DFT results

| Formula | System | Method | Remark | (+1/0) charge transition level above the VBM of monolayer WS₂ [eV] |
|---|---|---|---|---|
| an O vacancy near the interface of amorphous HfO2 on monolayer WS2 | 5.2 Å into the amorphous HfO2 from interface 1, at a site bonded to 4 Hf | TASK | one site in one model; one charge is only metastable; the same calculation in HSE06 missed its lab check | 2.28 |